Calculated properties

Formula  Space group  Functional  Result
Ba3BiO3Cl3  Pnma  r2SCAN+rVV10  electron effective mass 6.50 m0
C30H26N12S2  P-1, #2  r2SCAN+rVV10  number of 3p electrons per sulfur atom in filled states 4.4; sulfur 3p band centre (filled states only, valence band top at zero) -1.36 eV
ZnCoPuO6  P-31c, #163  r2SCAN+U  E_above_hull 123 meV/atom; D_calc 7.83 g/cm³; DFT+SOC formation energy -1.925 eV/atom
BiCu2GaSe4  I-42m  r2SCAN+rVV10  electric field gradient (EFG) Vzz at bismuth nuclei 12.7 ×10²¹ V/m²; Bi quadrupolar asymmetry parameter ηQ 0.00; magnitude of CQ(Bi) 129 MHz; max. NQR freq. (Bi) 21.6 MHz; electric field gradient (EFG) Vzz at copper nuclei 0.25 ×10²¹ V/m²; Cu quadrupolar asymmetry parameter ηQ 0.00
SrCa2Zn3  P4/mmm, #123  DFT (r2SCAN)  formation energy -0.20 eV/atom
LaIrGa2Al4  P4/mmm, #123  DFT (r2SCAN)  ⟨V_Bader⟩(La) 22.8 Å^3; ⟨V_Bader⟩(Ir) 40.0 Å^3; ⟨V_Bader⟩(Ga) 26.5 Å^3; ⟨V_Bader⟩(Al) 8.6 Å^3
Na5InO4  Pbca, #61  DFT (r2SCAN)  mean atomic volume 15.1 Å³/atom
Nb5Ir  Cmmm, #65  DFT (r2SCAN)  colour parameter L* 84; CIE a* -1; CIELAB b* 2; C* (CIELAB color) 2
C15H10F3NO2  P21  r2SCAN+rVV10 shifted to the HSE06 gap  refractive index n for 589 nm light polarised normal to (001) 1.78; nb(589 nm) 1.95; RI at 589 nm (along a) 2.00
tau-phase U2Co21B6  -  DFT (r2SCAN)  bulk modulus B0 235 GPa
Ra4Cu2Sc2O9  Fmmm, #69  hybrid DFT (HSE06)  calculated band-gap energy 2.31 eV
Ag3Mn2Cl8  C2/m  hybrid DFT (HSE06)  calculated band gap in one spin channel 4.59 eV
Th2PuS3  C2/m, #12  DFT (r2SCAN)  N(EF) with SOC 0.70 per eV per atom
ZrNiRhAu  Pmmm, #47  DFT (r2SCAN)  shear modulus μ 89.5 GPa; Young modulus 233 GPa; Poisson's ratio ν 0.30; D_calc 12.2 g/cm³; B 197 GPa; universal elastic anisotropy index 0.27
CaCoZn3  Cmcm, #63  DFT (r2SCAN)  ⟨V_Bader⟩(Ca) 14.1 Å^3; ⟨V_Bader⟩(Co) 15.6 Å^3; ⟨V_Bader⟩(Zn) 18.4 Å^3
BaAu2Te2S6  P-1, #2  r2SCAN+rVV10  shortest Au–S bond length 2.27 Å; shortest Te–S bond length 2.34 Å; shortest Ba–S bond length 3.14 Å